| Compound | Space group | Theory | Modulus of elasticity in shear [GPa] | Elastic modulus [GPa] |
|---|---|---|---|---|
| triclinic PtW7O24 | P-1 | r2SCAN+U | 51 | 114 |